First-principles data

With ωB97M-V//ωB97X-D3(BJ), we obtain for gaseous Cu(acac)(NMe3) (name: (acetylacetonato)(trimethylamine)copper) a change in cation energy upon geometry optimization from the neutral structure of -0.49 eV.